Calculated properties

When Sn(NMe2)4 adsorbed on bare TiN(111), ending in Ti (coverage 1.08 per nm², reacted: split into SnC6H16N3 (on Ti), C2H6N (on Ti) and 2 × H (on Ti), 1 Sn-N and 2 C-H bonds opened) is calculated with vdW-DF2, the shortest bond from adsorbate Sn to surface Ti is 2.68 Å.